Crystal & Symmetry & experiment & Theory & Result \\
\hline
tetragonal ordered Ta0.5Nb0.5Al3 & P4/mmm & - & r2SCAN & density 5.76 g/cm³; energy above competing phases -1 meV/atom; cohesive energy 4.92 eV/atom; states at Fermi level 0.14 per eV per atom \\
BeZnGe2As4 & I-42m & - & r2SCAN & density 5.12 g/cm³; energy above competing phases 15 meV/atom; cohesive energy 3.29 eV/atom \\
tetragonal La8PbGe5 & I-4 & - & r2SCAN & density 6.54 g/cm³; energy above competing phases 12 meV/atom; cohesive energy 4.77 eV/atom; states at Fermi level 0.03 per eV per atom \\
Sc6N5 & C2/m & - & r2SCAN & density 4.09 g/cm³; energy above competing phases -18 meV/atom; cohesive energy 6.38 eV/atom; states at Fermi level 0.20 per eV per atom \\
Lu3Rh2In3 & P-62m & - & r2SCAN & density 10.38 g/cm³; energy above competing phases 32 meV/atom; cohesive energy 4.64 eV/atom; states at Fermi level 0.40 per eV per atom \\
orthorhombic NbWNi6 & Pmm2 & - & r2SCAN & density 11.07 g/cm³; energy above competing phases -5 meV/atom; cohesive energy 5.47 eV/atom; states at Fermi level 0.58 per eV per atom \\
trigonal Mg3Se2S & P-3m1 & - & r2SCAN & density 3.73 g/cm³; cohesive energy 3.71 eV/atom \\
cubic Sc6Pd7Al16 & Fm-3m & - & r2SCAN & density 5.03 g/cm³; energy above competing phases 6 meV/atom; cohesive energy 4.57 eV/atom; states at Fermi level 0.49 per eV per atom \\
BaGe2 & Pnma & density 5.14 g/cm³ (orthorhombic BaSi2 type) & r2SCAN+rVV10 & density 5.22 g/cm³; energy above competing phases -48 meV/atom; cohesive energy 4.09 eV/atom \\
tetragonal KBiF4 & P4/mmm & - & r2SCAN & density 5.48 g/cm³; energy above competing phases 23 meV/atom; cohesive energy 3.88 eV/atom \\
CaMg5As4 & P-3m1 & - & r2SCAN & density 3.45 g/cm³; energy above competing phases 17 meV/atom; cohesive energy 3.16 eV/atom \\
AlB2-type ZrB2 & P6/mmm & density 6.09 g/cm³ (AlB2 type, X-ray density), cohesive energy 484.15 kcal/mol (derived from the formation enthalpy) & r2SCAN & density 6.07 g/cm³; energy above competing phases -279 meV/atom; cohesive energy 7.09 eV/atom; states at Fermi level 0.09 per eV per atom \\
Mg3WO6 & P21/c & - & r2SCAN & density 5.74 g/cm³; energy above competing phases 62 meV/atom; cohesive energy 5.73 eV/atom \\
rhombohedral Y4Rh9Si5 & R-3m & - & r2SCAN & density 8.06 g/cm³; energy above competing phases 27 meV/atom; cohesive energy 6.01 eV/atom; states at Fermi level 0.43 per eV per atom \\
tetragonal Nb5GaSn2 & I4/mcm & - & r2SCAN & density 8.73 g/cm³; energy above competing phases -20 meV/atom; cohesive energy 5.50 eV/atom; states at Fermi level 0.55 per eV per atom \\
cubic KY3F10 & - & density 4.28 g/cm³ (cubic, 300 K) & r2SCAN & density 4.29 g/cm³; energy above competing phases -2 meV/atom; cohesive energy 5.87 eV/atom \\
fluorite-type CoSi2 & - & density 4.94 g/cm³ (cubic, theoretical density), cohesive energy 341.1 kcal/mol, or 4.931 eV per atom (latent heat of sublimation) & r2SCAN & density 5.09 g/cm³; energy above competing phases -82 meV/atom; cohesive energy 5.09 eV/atom; states at Fermi level 0.32 per eV per atom \\
BaCaI4 & P2/c & - & r2SCAN+rVV10 & density 4.37 g/cm³; energy above competing phases 41 meV/atom; cohesive energy 3.64 eV/atom \\
orthorhombic AcCu2Al5 & Immm & - & r2SCAN & density 5.58 g/cm³; energy above competing phases -27 meV/atom; cohesive energy 4.04 eV/atom; states at Fermi level 0.30 per eV per atom \\
monoclinic V5Se4 & C2/m & - & r2SCAN & density 5.73 g/cm³; energy above competing phases 63 meV/atom; cohesive energy 4.60 eV/atom; states at Fermi level 0.02 per eV per atom \\
orthorhombic La3Ga4 & Immm & - & r2SCAN+rVV10 & density 6.36 g/cm³; energy above competing phases 1 meV/atom; cohesive energy 4.28 eV/atom; states at Fermi level 0.51 per eV per atom \\
tetragonal In2AlP3 & I-4m2 & - & r2SCAN+rVV10 & density 4.09 g/cm³; energy above competing phases 14 meV/atom; cohesive energy 3.74 eV/atom \\
trigonal TbAl2Ge2 & P-3m1 & - & r2SCAN & density 5.74 g/cm³; energy above competing phases -50 meV/atom; states at Fermi level 0.29 per eV per atom \\
orthorhombic Sr3Al2Sn2 & Immm & - & r2SCAN & density 4.12 g/cm³; energy above competing phases -22 meV/atom; cohesive energy 3.34 eV/atom; states at Fermi level 0.28 per eV per atom \\